Q: What does HISS give for a Zn interstitial defect in zinc-blende SiGe (space group F-43m) (ordered alloy, total magnetic moment 1 μB for q = +1 and 0 μB for q = 0) (remark: such values missed their lab check)?
A: The vertical emission energy for radiative electron capture at charge state +1 is 0.57 eV, the vertical optical transition energy for electron ionization at q = 0 is 0.60 eV, the vertical optical emission energy, defect to valence band, charge 0 before capture is 0.75 eV and the vertical optical transition energy for hole ionization at q = +1 is 0.78 eV.

Task: estimate the HISS result for amorphous In$_{2}$O$_{3}$ with an O vacancy (E$_{F}$ at the CBM, referenced to ½O$_{2}$) (remark: a learned potential made the glass; not checked against measurements; some of its traps are shallow in r2SCAN, and may ionise in a larger cell).
Answer: SD of E$_{form}$ over sites (charge state 0) 0.39 eV

Task: estimate the one-shot HSE06 on r2SCAN+rVV10 orbitals and geometries result for a polar o-phase (Pca21) Hf$_{0.5}$Zr$_{0.5}$O$_{2}$ (011) film with 8 layers of metal ions and vacuum on both sides (c as the polar axis, Hf layers alternating with Zr layers, each surface carrying 5 adsorbed H$_{2}$O per 37 Å²) (remark: this method missed its lab check; some molecules are loosely bound and turn easily; sensitive to the arrangement of H; the k-mesh can miss a band edge).
Answer: IP (bulk VBM, P⁺ surface) 5.87 eV and ionization energy from the bulk VBM at the negative polar surface 8.63 eV

Task: estimate the r2SCAN+rVV10 result for an unsupported (001) nanosheet comprising 8 cationic layers of m-HfO$_{2}$ (P21/c) (H$_{2}$O adsorbed on both faces, 2 per 26 Å² on each) (remark: not checked against measurements).
Answer: effective coordination number (ECN) in cation layer 1 from the surface, top and bottom averaged 6.7, effective coordination number (ECN) in cation layer 2 from the surface, top and bottom averaged 6.7, effective coordination number (ECN) in cation layer 3 from the surface, top and bottom averaged 6.8 and effective coordination number (ECN) in cation layer 4 from the surface, top and bottom averaged 6.7

Q: What does rev-vdW-DF2//r2SCAN+rVV10 give for the reaction Zn* + 2 F* + Hacnac(g) → Zn vacancy + ZnF(acnac)(g) + HF(g) (acnac = 4-iminopent-2-en-2-olate) at a top Zn atom (originally bonded to 4 F and 1 O) on fluorinated wz-ZnO(10-10), 11.9 F nm⁻² (in-plane supercell area: 1.34 nm2) (remark: r2SCAN+rVV10 missed its lab check on which materials etch; the surface is metastable, as it has a lower form)?
A: The overall reaction energy, normalised to the number of atoms removed is 1.76 eV.

Q: What does r2SCAN-D4//ωB97X-D3(BJ) give for gaseous FeBr2(CO)2 (name: dibromodicarbonyliron) (remark: not checked against measurements)?
A: The IP_vert is 8.74 eV, the vertical electron affinity (VEA) is 2.24 eV, the EA_ad is 3.11 eV and the VDE (anion) is 3.24 eV.

Task: estimate the PBEsol (partly with r2SCAN force constants) + T-matrix and Boltzmann transport result for a W interstitial defect in C (space group Fd-3m) (charge-neutral) (remark: the same calculation in r2SCAN missed its lab check; rough, as it's largely extrapolated to long waves; from a small supercell, whose images affect the defect strongly).
Answer: 300 K lattice thermal conductivity at a defect density of 1E21 cm-3 71.7 W/mK

Task: estimate the PBEsol result for wurtzite-type GaN containing Ti at 18.8% of cation sites and charge-balancing cation vacancies at 6.25% of cation sites (no applied stress, one SQS realization with cell contents Ga$_{36}$Ti$_{9}$N$_{48}$) (remark: not checked against measurements).
Answer: low-frequency dielectric constant for E ⊥ c, clamped cell 11.20 and static dielectric constant parallel to c at constant strain, ε$_{∥}$^S 13.40

Q: What does RPBE give for a single Rh adatom on Rh(111) with Mo in a quarter of its top layer (remark: the same calculation in r2SCAN+rVV10 missed its lab check on metal adatoms; the program warned about an electronic state; the added element's arrangement is assumed)?
A: The energy change on adsorbing an isolated atom on the surface (negative if bound) is -4.524 eV.

Task: estimate the PBE0-D3(BJ) result for the gas-phase reaction Sc(OMe)3 + H2O → Sc(OH)(OMe)2 + MeOH.
Answer: imaginary frequency of the transition state (absolute value) 880 cm⁻¹, r‡(O···H), breaking 1.205 angstrom, r‡(Sc···O), breaking 2.082 angstrom, d(O-H) of the forming bond in the transition state 1.223 angstrom and d(Sc-O) of the forming bond in the transition state 2.115 angstrom

Task: estimate the LC-ωPBE-D3(BJ)/SMD//B3LYP-D4 result for Si–O bond cleavage in Si(OH)$_{2}$F-OSiH$_{3}$ (a cluster model of SiO$_{2}$) by OH⁻ in aqueous solution (no further explicit waters, etchant at 1 mol/L, associative path) (remark: this method missed its lab check; with so few waters the separated reactants lie too high, so the etchant seems too reactive).
Answer: ΔG of the reactant complex vs. separated reactants (25 °C) -65.1 kJ mol⁻¹, relative Gibbs energy of TS1 (Si-O bond forming and H transfer, 25 °C, separated reactants taken as zero) -7.2 kJ mol⁻¹, ΔG of the adduct intermediate with respect to the separate reactants at 25 °C -78.6 kJ mol⁻¹, ΔG‡(TS2) with respect to the separated reactants for Si–O bond scission at 25 °C -31.1 kJ mol⁻¹ and ΔG$_{PC}$ relative to isolated reactants (T = 25 °C) -58.8 kJ mol⁻¹

Task: estimate the LAK + Boltzmann transport with a constant mean free path result for La$_{3}$Ni$_{4}$Si$_{4}$ (space group Immm) (crystal structure from r²SCAN, cell edges a, b, c in order of increasing length) (remark: the same calculation in r2SCAN missed its lab check).
Answer: Hall carrier density at 295 K from the absolute value of the average Hall coefficient 3.24 ×10²² cm⁻³ and Hall-effect mobility at 295 K per nm of carrier mean free path 1.19 cm2/V·s

Task: estimate the rev-vdW-DF2 result for CH3CH adsorbed on Si-terminated NbSi2(10-12).
Answer: net Bader charge of the adsorbate -1.29 e, ΔΦ (after minus before adsorption) at one adsorbate per 1.53 nm² -0.24 eV and highest adsorbate normal-mode frequency (harmonic approximation) 3008 cm⁻¹

Q: What does r²SCAN give for an O atom (bonded to 1 In and 2 Ga at 1.82 to 2.12 Å) in non-crystalline InGaZnO$_{4}$ formed by cooling at 270 kelvin per picosecond (sample 2, generated by quenching, no defect introduced) (remark: such values missed their lab check; a learned potential made the glass)?
A: The ¹⁷O quadrupolar coupling constant C_Q is 4.59 MHz and the asymmetry parameter of the nuclear quadrupole interaction is 0.88.

Task: estimate the r2SCAN+rVV10//rev-vdW-DF2 result for the dissociation step *CH$_{3}$NC → *CH$_{3}$N + *C on the (321) facet of Mo (remark: not checked against measurements).
Answer: energy of reaction with all species adsorbed separately -0.72 eV

Q: What does rev-vdW-DF2 give for SiHCl$_{2}$* on Si-terminated PtSi(011) (setting with b < a < c)?
A: The net Bader charge of the adsorbate is -0.07 e, the ΔΦ (after minus before adsorption) at one adsorbate per 1.58 nm² is 0.09 eV and the highest adsorbate normal-mode frequency (harmonic approximation) is 2158 cm⁻¹.

Task: estimate the r2SCAN with a full core hole result for an O atom (neighbours Zn at 1.94 Å (which has 4 O), Zn at 1.98 Å (4 O), Zn at 1.99 Å (5 O), Zn at 2.15 Å (4 O); 3.55 Å from the defect) at an O vacancy (charge 0; the missing O was bonded to 4 Zn; nearest metals Zn at 1.5 Å, Zn at 1.9 Å, Zn at 2.2 Å, Zn at 2.3 Å and Zn at 3.3 Å) in amorphous oxide of In and Zn in the atomic ratio 1:3 (1 eV smearing, energy calibration from the experimental ZnO peak position) (remark: not checked against measurements; a learned potential made the glass; includes a lasting rearrangement of the glass).
Answer: O K-edge σ$_{abs}$ at peak 1 of 3 1.15 Mb, O K-edge XAS peak cross-section (peak 2 of 3) 0.79 Mb and O K-edge absorption cross section at the 3rd of 3 peaks 0.40 Mb

Q: What does HSE06 give for Rh_Mo in free-standing monolayer 2H-MoTe$_{2}$?
A: The most stable charge state for E$_{F}$ at midgap is 0.00 e, the q$_{max}$ (stable charge states) is 1 e and the lower limit of the stable charge-state range is -1 e.

Q: What does RPBE//r2SCAN+rVV10 give for the reaction C4H10O3P* → C4H10O2P* + O* at a full inhibitor layer of butylphosphonic acid (bound by BuPO3H2 → PC4H10O3* + ½ H2; 5.4 per nm²) on bare Cu(111) slab (1.48 nm² periodic slab model) (remark: r2SCAN+rVV10 missed its lab check on layers' densities and losses; other bonds change too)?
A: The activation energy E$_{a}$ is 2.67 eV.

Task: estimate the harmonic transition-state theory on rev-vdW-DF2 result for the reaction AlH2(hfac)* → AlH(hfac)* + H* on Ru(0001) (hfac: hexafluoroacetylacetonate) (remark: this method missed its lab check on barriers).
Answer: decadic logarithm of the forward rate coefficient in s⁻¹ at 200 °C 12.8, decadic logarithm of the forward rate coefficient in s⁻¹ at 300 °C 12.8, decadic logarithm of the forward rate coefficient in s⁻¹ at 400 °C 12.8, log10 k$_{b}$ (s⁻¹ per site, unit coverages) at 300 °C 10.9 and log10 of the reaction probability per gas-surface collision at 300 °C 0.0

Task: estimate the ωB97M(2) with measured sublimation enthalpies and rev-vdW-DF2's formation energy of the solid result for the reaction TiI4(g) + 4 SiH4(g) → TiSi2(s) + 2 SiI2(g) + 8 H2(g) (remark: the same calculation in ωB97M-V missed its lab check).
Answer: enthalpy of reaction at 298 K 2.41 eV

Task: estimate the r2SCAN+rVV10 result for single Rh atom on free-standing graphene with a six-atom vacancy (one ring removed) whose 6 edge atoms are each terminated by one H (at its final position after adsorption).
Answer: Q$_{B}$(Rh) 0.29 e, Hirshfeld moment on Rh 0.63 μB, total magnetic moment 1 μB and shortest Rh–C interatomic distance 2.11 angstrom

Task: estimate the PBEsol result for the band of the rock of CH3 bonded to Si (mixed with the antisymmetric Si-C stretch of CH3 bonded to Si; the 2nd highest in wavenumber of 3 such; 6 modes per cell) on amorphous SiO2 with 2.1 OSiMe3 and 2.1 OH per nm² (1.5 nm² cell) (remark: such values missed their lab check in r2SCAN+rVV10; one small patch, and a learned potential made the glass).
Answer: intensity-weighted harmonic frequency ΣI_iω_i/ΣI_i 744 cm⁻¹

Task: estimate the r2SCAN+rVV10 result for a neutral Sn atom on Si's site in clean Si(001)-2×1, strained by +1.5% in its plane (2.44 nm² cell) (remark: this method missed its lab check).
Answer: E(top layer) − E(layer 9) -0.90 eV, second-layer (first subsurface layer) segregation energy, referenced to the ninth layer, negative if favourable -0.29 eV, segregation energy to the 3rd atomic layer from the 9th, between the dimer rows (negative = energetically favored) -0.36 eV, segregation energy from the ninth to the fourth atomic layer (between the dimer rows), negative if favourable -0.26 eV, segregation energy from the ninth to the fourth atomic layer (under a dimer row), negative if favourable 0.15 eV and segregation energy to the 6th atomic layer from the 9th (negative = energetically favored) -0.02 eV

Task: estimate the HSE06 result for a Si dangling bond (backed by two Ge and one Si) near the interface of HfO2/SiO2 on Si0.75Ge0.25(001) strained to Si (0.6 Å into the Si0.75Ge0.25 from interface 4, the lower (001) face of Si0.75Ge0.25 against SiO2, total charge 0, reaction: Si• + H2O → Si-OH + H) (remark: one path at one site in one model; the released atom ends up bonded, not free; may include a change elsewhere in the stack; not checked against measurements).
Answer: energy of the initial state with respect to the neutral dangling bond plus free H$_{2}$O 0.18 eV, relative energy of the transition state (zero: separated neutral dangling bond and H$_{2}$O gas molecule) 1.43 eV and final-state energy relative to the isolated neutral dangling bond and gas-phase H$_{2}$O 0.14 eV

Q: What does transition-state theory on r2SCAN+rVV10 give for bis(ethylcyclopentadienyl)ruthenium adsorbed on a full inhibitor layer of butanethiol (bound by BuSH → C4H9S* + ½ H2; 5.6 per nm²), less one molecule per cell, on bare TiN(100) (1.78 nm² cell, gas at 10 Pa) (remark: not checked against measurements; the reference layer relaxed to a lower form; with estimated vibrations)?
A: The log10 of the equilibrium fractional coverage by the intact molecule at 250 °C, ignoring reactions is -9.2.

Q: What does ωB97X-D3(BJ) give for gaseous Zr(NEt2)4 (name: tetrakis(diethylamido)zirconium)?
A: The Zr Hirshfeld charge is 0.62 e, the least positive Hirshfeld charge on one diethylamido ligand is -0.17 e and the most positive Hirshfeld charge on one diethylamido ligand is -0.16 e.

Task: estimate the ωB97M-V/SMD//B3LYP-D4 with no outer waters result for the aqueous half-reaction [MoCl(OH)4(H2O)]⁻ + H⁺ + e⁻ ⇌ [MoCl(OH)3(H2O)2]⁻ (remark: this method missed its lab check; the method's mean absolute error on like measurements is 0.49 V; a structure keeps a stray imaginary mode).
Answer: standard redox potential (vs. SHE) -0.43 V

Q: What does rev-vdW-DF2//r2SCAN+rVV10 give for the reaction SbH3(g) → SbH2* + H* (dissociative adsorption) at two bonded surface atoms (bare Ge and bare Ge) on Ge(110) with H termination away from the reaction site (1.36 nm² simulation cell) (remark: r2SCAN+rVV10 missed its lab check on barriers)?
A: The E$_{a}$ (relative to the adsorbed state) is 0.59 eV, the TS energy vs. separated reactants is 0.07 eV and the reverse activation energy is 1.73 eV.

Q: What does r²SCAN give for a Co interstitial defect in 4H-SiC (spin magnetic moments of 2 and 1 μB in charge states +1 and 0, respectively, metastable in charge state 0) (remark: one charge is never the lowest (negative U); one vibration describes it poorly; from an extrapolated curve; such values missed their lab check)?
A: The Huang–Rhys factor for lattice relaxation after the charge-state change +1 → 0, evaluated in charge state 0 is 41.

Task: estimate the B2GP-PLYP-D3(BJ)//ωB97X-D3(BJ) result for the gas-phase dissociative ionization e⁻ + SnEtCl3 → SnEtCl2 + Cl⁺ + 2 e⁻ (remark: not checked against measurements).
Answer: thermochemical reaction threshold ΔE(0 K) 16.57 eV

Q: What does r2SCAN+rVV10 give for wurtzite Al0.75Sc0.25N with Be on 2.08% of the cation sites and O on 2.08% of the anion sites (stress-free, one quasi-random Al35Sc12BeN47O cell)?
A: The effective coordination number of N is 3.8, the mean bond length at N sites is 1.923 angstrom, the effective coordination number of O is 2.7 and the mean bond length at O sites is 1.853 angstrom.